crystal & symmetry & system & theory & hole mass (harmonic mean over directions) [m_e] \\
\hline
In2GaP3 & Imm2 & -1.6% uniaxial strain along [010] & DFT (PBE) & 0.167 \\